Calculated properties

Calculations on SnCo₅Y₁₂ (Immm, orthorhombic) with DFT-r2SCAN yield a magnetization M of 0.0 μB/atom.
Calculations on VMnMg₁₄O₁₆ (Pmmm, orthorhombic) with r2SCAN+U yield a magnetization M of 0.0 μB/atom.
Calculations on CeUN2H (P4/nmm) with DFT-r2SCAN yield a magnetization M of 0.6 μB/atom.
With DFT-r2SCAN, we obtain for MnCoRuAl (F-43m) a magnetization M of 0.0 μB/atom.